According to r²SCAN with HSE06's shift, amorphous Si6Se94 (remark: a learned potential made the glass; this method failed a lab check: Tauc gap, between like materials) has a calculated optical band gap E_g from the Tauc plot of 1.509 eV.
At the r²SCAN with HSE06's shift level, amorphous Hf70Nb30 oxide (remark: a learned potential made the glass) shows a calculated optical band gap E_g from the Tauc plot of 4.258 eV and a n(633 nm) of 2.151.
According to r²SCAN with HSE06's shift, amorphous Al93Ta7 oxide (remark: a learned potential made the glass) has a calculated optical band gap E_g from the Tauc plot of 5.394 eV and a n(633 nm) of 1.711.
At the r²SCAN with HSE06's shift level, amorphous Hf63Al37 oxynitride with 47% N (remark: a learned potential made the glass) shows a calculated optical band gap E_g from the Tauc plot of 3.571 eV and a n(633 nm) of 2.271.
At the r²SCAN with HSE06's shift level, non-crystalline Al0.65La0.2Hf0.09Zr0.06O1.575 (remark: a learned potential made the glass) shows a calculated optical band gap E_g from the Tauc plot of 5.850 eV and a n(633 nm) of 1.839.
At the r²SCAN with HSE06's shift level, non-crystalline AlSiZrYOxNy (Al:Si:Zr:Y = 50:24:20:6, O:N = 69:31) (remark: a learned potential made the glass) shows a calculated optical band gap E_g from the Tauc plot of 4.092 eV and a n(633 nm) of 1.960.
According to r²SCAN with HSE06's shift, amorphous Al40Hf37Si23 oxide (remark: a learned potential made the glass) has a calculated optical band gap E_g from the Tauc plot of 5.860 eV and a n(633 nm) of 1.810.